We ran r2SCAN on the (11-20) surface of SrMgNiGa in R3m (8.5 Å film) and found that its electron work function is 3.2 eV.

When the (010) surface of Hf2TiMoN2 in Amm2 (14.9 Å film) is calculated with PBEsol, the electron work function is 3.8 eV.

When the (10-11) surface of V4Cr in R-3m (13.8 Å film) is calculated with HSE06, the electron work function is 3.7 eV.

When the (110) surface of RhPt2Al3 in P4/mmm (8.2 Å film) is calculated with HSE06, the electron work function is 5.0 eV.